Computed values

[rev-vdW-DF2] surface reaction CH3CHC(O)CHCCHC* + O* ⟶ CH2CHC(O)CHCCHC* + OH* on the Ru(0001) slab: transition-state C–H bond length for the bond being broken = 1.42 Å, dTS(H-O), forming bond = 1.27 Å, magnitude of the imaginary frequency at the transition state in the rigid-slab approximation = 1435 cm^-1, net Bader charge of the adsorbate at the transition state = -1.99 e, ZPE difference between transition state and initial state = -0.15 eV
[rev-vdW-DF2] the reaction Rh(C2H4)2(Cp)* + O* → Rh(cyclo[CCHCHCHCH])(C2H4)2* + OH* on Rh(211): transition-state C–H bond length for the bond being broken = 1.43 Å, dTS(H-O), forming bond = 1.33 Å, magnitude of the imaginary frequency at the transition state in the rigid-slab approximation = 1651 cm^-1, net Bader charge of the adsorbate at the transition state = -0.98 e, ZPE difference between transition state and initial state = -0.28 eV